First-principles data

Crystal & Space group & Case & Functional & Remark & Result & expt. \\
\hline
Ta2W3MoN6 & P3m1, trigonal & (11-20) plane strained biaxially by +2% & r2SCAN+rVV10 & - & DOS within ~0.4 eV of E_F 0.597 states/eV per atom & - \\
Pt3SSe5 & R3, rhombohedral & (0001) plane strained biaxially by -1.5% & PBE+D3(BJ) & - & volume 19.3 Å³ per atom & - \\
InAl2N3 & P3m1, trigonal & - & HSE06@PBE & - & calculated lowest direct bandgap 2.186 eV & - \\
ordered Sn0.3125Si0.6875 & Pm, monoclinic & - & r2SCAN & - & ⟨d_NN⟩ (Sn site, 4-fold coordination) 2.636 Å & - \\
brunogeierite (iron orthogermanate) & - & - & PBEsol & - & ΔE_f -1.33 eV atom⁻¹ & - \\
half-Heusler ScNiSb & F-43m & - & PET-OMat-S (machine-learned potential) & - & lowest Γ-point phonon frequency excluding acoustic modes (imaginary reported as negative) 195.8 cm⁻¹ & - \\
platinum diselenide & - & sheet & PW91 & - & lowest Γ-point phonon frequency excluding acoustic modes (imaginary reported as negative) 171.2 cm⁻¹ & - \\
cubic strontium hafnate & Pm-3m, cubic & - & PBEsol & doubtful & lowest Γ-point phonon frequency excluding acoustic modes (imaginary reported as negative) -33.14 cm⁻¹ & - \\
Ta3WN4 & Imm2, orthorhombic & (010) plane strained biaxially by +1% & r2SCAN & - & first-shell Ta bond distance (max.) 2.240 Å; out-of-plane strain normal to (010) -0.466 % & - \\
Sc2In3AlN6 & Cm, monoclinic & - & MACE-MPA-0 (machine-learned potential) & - & VRH shear modulus G 89.22 GPa; VRH-averaged elastic modulus E 226.3 GPa & - \\
ReRu4Ir3 & P3m1, trigonal & (11-20) plane strained biaxially by -3% & MACE-MPA-0 (machine-learned potential) & - & volume 13.7 Å³ per atom & - \\
Ge6Si5C & P3m1 & -2.4% biaxial strain in the (11-20) plane & PBEsol & - & DOS within ~0.4 eV of E_F 0.099 states/eV per atom; energy difference ΔE with respect to the unstrained lattice 14.17 meV/atom; mean in-plane normal stress in the tension-positive convention -4.838 GPa & - \\
SnSi5 & P3m1, trigonal & keeping the GeSi5 lattice & GFN1-xTB (tight binding) & - & bulk modulus B_0 100 GPa & - \\
GeSi3 & P3m1 & -1.2% biaxial strain in the (0001) plane & PBE0 & - & calculated lowest direct bandgap 2.266 eV & - \\
Ce2RuAlO6 & I4/m, tetragonal & - & MACE-MPA-0 (machine-learned potential) & - & ΔE_f -2.77 eV atom⁻¹ & - \\
ordered Ge0.75Si0.25O2 & P2, monoclinic & +3% shear deformation between [001] and [010] & PET-OMat-S+D3(BJ) (machine-learned potential) & - & energy difference ΔE with respect to the unstrained lattice 3.459 meV/atom; shear stress component 4.109 GPa & - \\
ScIn2GaO6 & R3 & -1.6% uniaxial strain along [11-20] & LDA & - & mean strain normal to the load axis 0.595 % & - \\
Ga5AlP6 & C222 & - & PBE & - & ΔE_f -0.46 eV atom⁻¹ & - \\
Cs2NaCoF6 & Fm-3m & -0.5% uniaxial strain along [111] & PBEsol & doubtful: the average over energy may be far from the value at the Fermi level itself, and can even change the other way & DOS within ~0.2 eV of E_F 0.751 states/eV per atom & - \\
L12 Ni3Mn & - & - & PBE & - & DOS within ~0.2 eV of E_F 1.045 states/eV per atom; spin polarization around the Fermi energy 10.39 %; largest local magnetic moment (spin contribution) 3.032 Bohr magnetons & ordered moment = 3.15 μB (for Mn, atomically ordered alloy, approximate value) \\
cubic sodium selenoantimonate & I-43m, cubic & - & MS2 & - & calculated energy band gap 1.42 eV & - \\
Mn6AuAlC2 & P4/mmm, tetragonal & - & PBEsol & - & volume 11.1 Å³ per atom & - \\
Zn7SeTe6 & R-3m & - & LDA & - & DOS within ~0.4 eV of E_F 0.397 states/eV per atom & - \\
NiHf2 & Fm-3m & - & MACE-MPA-0 (machine-learned potential) & - & lowest Γ-point phonon frequency excluding acoustic modes (imaginary reported as negative) 81.04 cm⁻¹ & - \\